First-principles data

With PET-OMat-S (machine-learned potential), we obtain for dhcp Pd (P63/mmc) (+3% biaxial strain in the (0001) plane, other dimensions held) a frequency of the lowest Γ-point optical mode (negative values denote imaginary frequencies) of 50.03 1/cm.
Calculations on hafnium ditelluride (P-3m1) with rev-vdW-DF2 yield a frequency of the lowest Γ-point optical mode (negative values denote imaginary frequencies) of 90.96 1/cm.